Formula & Symmetry & System & Theory & Remark & Result \\
\hline
Tl atom dissolved interstitially in amorphous InGaZnO4 & - & EF at midgap & HSE06 on r2SCAN geometries & not checked against measurements; a learned potential made the glass; the cell was lower at charge +2, which isn't counted & most stable charge state 3 e \\
Li atom dissolved interstitially in amorphous SrTiO3 & - & EF at midgap & DFT (r2SCAN) & not checked against measurements; a learned potential made the glass & most stable charge state 1 e \\
Al atom dissolved interstitially in amorphous Na2Si2O5 & - & EF at midgap & HSE06 on r2SCAN geometries & not checked against measurements; a learned potential made the glass & most stable charge state 3 e \\
added K atom in a-SiCN:H (H content 21 at.%) & - & EF at midgap & HSE06 on r2SCAN geometries & not checked against measurements; the glass is a bond-switching model; the guest binds to a flaw of the glass in some cells & most stable charge state 1 e \\
Na atom dissolved interstitially in amorphous Si4O5N2 & - & EF at midgap & DFT (r2SCAN) & not checked against measurements; a learned potential made the glass & most stable charge state 1 e \\
an extra Al atom in hydrogenated amorphous silicon carbonitride (SiCN:H) with 39% H & - & Fermi level at mid-gap & PBEsol on r2SCAN geometries & not checked against measurements; the glass is a bond-switching model & most stable charge state 1 e \\
Mo atom dissolved interstitially in amorphous Ga2O3 & - & EF at midgap & HSE06 on r2SCAN geometries & not checked against measurements; a learned potential made the glass; a higher charge may be more stable & most stable charge state 4 e \\
interstitial aluminum impurity in amorphous hydrogenated carbon (a-C:H, 36% H) & - & EF at midgap & DD-PBE0 on r2SCAN geometries & not checked against measurements; the glass is a bond-switching model; no lower charge was tried; an electronic state is unsure & most stable charge state 0.00 e \\
iridium interstitial in methylated silica glass (SiCOH) with two methyls per three silicon atoms & - & EF at midgap & HSE06 on r2SCAN geometries & not checked against measurements; the glass is a bond-switching model & most stable charge state 0.00 e \\
ruthenium interstitial in methylated silica glass (SiCOH) with two methyls per three silicon atoms & - & EF at midgap & DFT (r2SCAN) & not checked against measurements; the glass is a bond-switching model & most stable charge state 0.00 e \\
Si & Fd-3m, no. 227 & interstitial La at the Lomer edge dislocation, Burgers vector 1/2⟨110⟩, line along ⟨110⟩, glide plane (001), core structure: 5/7 ring, one defect per 15.4 Å of line & HSE06 on r2SCAN geometries & not checked against measurements; the crystal between the cell's cores is strongly sheared & lowest-formation-energy charge state in the dislocation core, EF at midgap 1 e; equilibrium charge state q in the bulk for EF = E_VBM + Eg/2 1 e; (+2/+1) transition level above the bulk valence band maximum for the defect at the dislocation core 0.27 eV; (+1/0) transition level above the bulk valence band maximum for the defect at the dislocation core 0.71 eV; (0/-1) transition level above the bulk valence band maximum for the defect at the dislocation core 0.81 eV; charge transition level ε(+3/+1) in the bulk, relative to the VBM 0.13 eV \\
SiC & F-43m, no. 216 & interstitial H at the Si core of the Lomer edge dislocation, Burgers vector 1/2⟨110⟩, line along ⟨110⟩, glide plane (001), core structure: 5/7 ring, one defect per 12.3 Å of line & HSE06 on r2SCAN geometries & not checked against measurements; the crystal between the cell's cores is strongly sheared & lowest-formation-energy charge state in the dislocation core, EF at midgap 1 e; equilibrium charge state q in the bulk for EF = E_VBM + Eg/2 1 e; (+1/0) transition level above the bulk valence band maximum for the defect at the dislocation core 1.91 eV; charge transition level ε(+1/-1) in the bulk, relative to the VBM 1.75 eV \\
an extra Li atom in amorphous LaAlO3 & - & Fermi level at mid-gap & DD-PBE0 on r2SCAN geometries & not checked against measurements; a learned potential made the glass & most stable charge state 1 e \\
sp²-bonded amorphous BN with a single Na interstitial & - & EF at midgap & PBEsol on r2SCAN geometries & not checked against measurements; the glass is a bond-switching model & most stable charge state 1 e \\
Cu atom dissolved interstitially in amorphous Nb2O5 & - & EF at midgap & HSE06 on r2SCAN geometries & not checked against measurements; a learned potential made the glass & most stable charge state 2 e \\
Li atom dissolved interstitially in amorphous MgSiO3 & - & EF at midgap & PBEsol on r2SCAN geometries & not checked against measurements; a learned potential made the glass & most stable charge state 1 e \\
sodium interstitial in methylated silica glass (SiCOH) with two methyls per three silicon atoms & - & EF at midgap & DD-PBE0 on r2SCAN geometries & not checked against measurements; the glass is a bond-switching model & most stable charge state 1 e \\
Ru atom dissolved interstitially in amorphous Zn2SiO4 & - & EF at midgap & DD-PBE0 on r2SCAN geometries & not checked against measurements; a learned potential made the glass & most stable charge state 3 e \\
an extra K atom in amorphous In2O3 & - & Fermi level at mid-gap & HSE06 on r2SCAN geometries & not checked against measurements; a learned potential made the glass & most stable charge state 1 e \\
single Na interstitial in low-density amorphous SiO2 & - & EF at midgap & DFT (r2SCAN) & not checked against measurements; the glass is a bond-switching model & most stable charge state 1 e \\
interstitial Rb in fluorinated silica glass (SiOF) containing 7% F & - & EF at midgap & DD-PBE0 on r2SCAN geometries & not checked against measurements; the glass is a bond-switching model & most stable charge state 1 e \\
single Li interstitial in bond-switching amorphous SiO2 of ordinary density & - & EF at midgap & PBEsol on r2SCAN geometries & not checked against measurements; the glass is a bond-switching model & most stable charge state 1 e \\
Sr atom dissolved interstitially in amorphous Si3N4 & - & EF at midgap & DD-PBE0 on r2SCAN geometries & not checked against measurements; a learned potential made the glass; no lower charge was tried; the guest binds to a flaw of the glass in some cells & most stable charge state 0.00 e \\
an extra Mg atom in organosilicate glass (SiCOH) with one methyl group to each Si & - & Fermi level at mid-gap & HSE06 on r2SCAN geometries & not checked against measurements; the glass is a bond-switching model & most stable charge state 2 e \\
an extra Na atom in organosilicate glass (SiCOH) with one methyl group to three Si & - & Fermi level at mid-gap & r2SCAN+rVV10 on r2SCAN geometries & not checked against measurements; the glass is a bond-switching model & most stable charge state 1 e \\
GaN & P6_3mc, no. 186 & Ga vacancy at the threading mixed (a+c) dislocation, b = (1/3)⟨11-23⟩, u = [0001], gliding on (1-100), lowest-energy core of those found, linear defect density 1/(10.4 Å) & HSE06 on r2SCAN geometries & not checked against measurements; a neighbour fills the vacancy at the core or in the bulk & lowest-formation-energy charge state in the dislocation core, EF at midgap 1 e; equilibrium charge state q in the bulk for EF = E_VBM + Eg/2 -1 e; (+1/-1) transition level above the bulk valence band maximum for the defect at the dislocation core 1.81 eV; charge transition level ε(+1/0) in the bulk, relative to the VBM 0.71 eV; charge transition level ε(0/-1) in the bulk, relative to the VBM 1.47 eV; charge transition level ε(-1/-2) in the bulk, relative to the VBM 1.78 eV \\
an extra Cu atom in densified amorphous SiO2 & - & Fermi level at mid-gap & DFT (r2SCAN) & not checked against measurements; the glass is a bond-switching model & most stable charge state 1 e \\
extra Ga atom in hydrogenated amorphous silicon carbide (SiC:H) with 42% H & - & EF at midgap & HSE06 on r2SCAN geometries & not checked against measurements; the glass is a bond-switching model; no lower charge was tried & most stable charge state 0.00 e \\
Mg atom dissolved interstitially in amorphous Zr2Al2O7 & - & EF at midgap & DD-PBE0 on r2SCAN geometries & not checked against measurements; a learned potential made the glass & most stable charge state 2 e \\
Cu atom dissolved interstitially in amorphous GeO2 & - & EF at midgap & DFT (r2SCAN) & not checked against measurements; a learned potential made the glass & most stable charge state 1 e \\
Cu atom dissolved interstitially in amorphous SiO2 & - & EF at midgap & DD-PBE0 on r2SCAN geometries & not checked against measurements; a learned potential made the glass & most stable charge state 1 e \\
added Zn atom in a-SiCN:H (H content 39 at.%) & - & EF at midgap & DFT (r2SCAN) & not checked against measurements; the glass is a bond-switching model; no lower charge was tried & most stable charge state 0.00 e \\